Calculated properties

Calculations on the B interstitial in cubic Mo3Zn2N in P4132 with DFT-r2SCAN yield a binding energy for single-B insertion of -2.49 eV, a relaxation volume of one B interstitial of 10.6 Å³ and a ΔM_tot of the cell on adding one B atom of 0.00 μB.
With DFT (LDA), we obtain for the (100) face of tetragonal ZrTaN2 in P4/mmm a workfunction of 2.84 eV.
With HSE06, as a correction to r2SCAN+rVV10, we obtain for the (310) face of orthorhombic AgZnInTe3 in C2221 an ionization energy of the lowest-energy surface (HSE06) of 5.48 eV and a depth of the HSE06 conduction band minimum below the vacuum level of 4.08 eV.
With r2SCAN+rVV10, we obtain for the (1-11) face of triclinic TaSb7F40 in P-1 a specific surface energy of 0.14 J/m2.
Calculations on the (11-24) surface of KCuSe in P63/mmc with DFT-r2SCAN yield a VBM depth below vacuum of 3.28 eV.
With DFT-r2SCAN, we obtain for tetragonal Ti3NbIr2 in P4/mmm (remark: 58% if the elements aren't told apart) a largest {hkl} Wulff area fraction of 30.1 %.
Calculations on CuIn12V3O28 in Imm2 with DFT-r2SCAN yield a magnetization M of 0.00 μ_B/atom.
Calculations on Ba6Mg7 in R-3m with DFT-r2SCAN yield a mean atomic volume of 39.0 Å3/atom.
Calculations on hexagonal HfZr in P-6m2 with DFT-r2SCAN yield a formation enthalpy of 0.01 eV atom⁻¹.
With DFT-r2SCAN, we obtain for the As interstitial in rhombohedral Y5Zr3N8 in R-3m (remark: with one N atom pushed out of its site) a relaxation volume of one As interstitial of 32.8 Å³.
With DFT-r2SCAN, we obtain for cubic Nb26Ag in Im-3m (NM calculation) a formation enthalpy of 0.03 eV atom⁻¹.
Calculations on SrIr2Si2 in I4/mmm with DFT-r2SCAN yield a mean atomic volume of 17.8 Å3/atom.
Calculations on the (112) face of tetragonal La2PdGa7 in P4mm with DFT-r2SCAN yield an adsorption energy of intact H2S (r²SCAN) of -0.63 eV.
With r2SCANh, we obtain for BiAl7Te16O44 in P1 a magnetization M of 0.00 μ_B/atom.
Calculations on the (001) surface of Hf2CuSi2 in C2/m with learned potential, on a structure that it relaxed and DFT didn't yield an adsorption energy of CO predicted by a machine-learned interatomic potential on its own optimized structure, with no DFT optimization of -0.99 eV.
With r2SCANh, we obtain for VBe16Sn7Ge8As32 in P-4 (remark: the magnetic order is undecided) a maximum magnetic moment on an individual atom of 1.28 μB and a saturation magnetization of 0.01 T.
Calculations on the (110) face of cubic Ru3Ge7 in Im-3m with DFT-r2SCAN yield a specific surface energy of 1.27 J/m2.
Calculations on the F interstitial in monoclinic Zr6P2O in C2/m with DFT-r2SCAN yield a binding energy for single-F insertion of 3.91 eV, a relaxation volume of one F interstitial of 3.3 Å³ and a ΔM_tot of the cell on adding one F atom of 0.00 μB.
With DFT-r2SCAN, we obtain for Ni2SbTe in P-6m2 a formation enthalpy of -0.20 eV atom⁻¹.
Calculations on rhombohedral CrSiSe3 in R-3 with r2SCAN+rVV10 yield a density ρ of 4.77 g/cm³, an E_hull (compound itself excluded from the hull) of -26 meV per atom and an E_coh per atom of 4.00 eV atom⁻¹.
With r2SCAN+U+rVV10, we obtain for the (210) surface of NiFe2O4 in P4122 a specific surface energy of 1.82 J/m2.
Calculations on hexagonal Hf4AlC2N in P63/mmc with DFT-r2SCAN yield a magnetization M of 0.00 μ_B/atom.
With DFT-r2SCAN, we obtain for the (100) face of tetragonal HgCdTe2 in P-4m2 a specific surface energy of 0.21 J/m2.
Calculations on the (110) face of cubic Sr4PbAs4 in P-43n with r2SCAN+rVV10 yield a specific surface energy of 0.89 J/m2.
Calculations on monoclinic Cu2ZnSiTeS3 in Cm with DFT-r2SCAN yield a bulk modulus of 76 GPa.
Calculations on orthorhombic ZnInAsTe in Pmn21 with DFT-r2SCAN yield a magnetization M of 0.00 μ_B/atom.
With r2SCAN+rVV10, against HSE06's band edges, we obtain for a vanadium-for-Si substitution in orthorhombic Ag2SiSe3 in Cmc21 an acceptor transition level relative to the valence band maximum of 1.00 eV, a min(ET − EV, EC − ET) for the deepest defect level of 0.49 eV, a peak emission energy Eem of the defect of 0.81 eV and a classical barrier for nonradiative carrier capture of 0.90 eV.
With the study of doping limits (r2SCAN, against HSE06's band edges), we obtain for zinc-blende GaSb in F-43m an E_CBM − E_pin for n-type doping of -0.27 eV and an E_pin(p-type) − E_VBM of -0.84 eV.
With DFT-HSE06, we obtain for cubic AlCr4Te8 in F-43m a calculated band gap of 0.00 eV.
Calculations on hexagonal Pa2PtAl3 in P63/mmc with DFT-r2SCAN yield a modulus of rigidity of 75 GPa and a modulus of elasticity of 188 GPa.
With r2SCAN+rVV10, we obtain for tetragonal Ni11Ge2Se4 in P-4m2 a density ρ of 7.82 g/cm³, an E_hull (compound itself excluded from the hull) of 46 meV per atom, an E_coh per atom of 4.56 eV atom⁻¹ and a density of states at the Fermi level of 0.51 per eV per atom.
With DFT-HSE06, we obtain for rhombohedral Sn4GeTe4Se in R3m a calculated min. direct gap of 0.45 eV and a calculated fundamental gap including spin–orbit effects of 0.17 eV.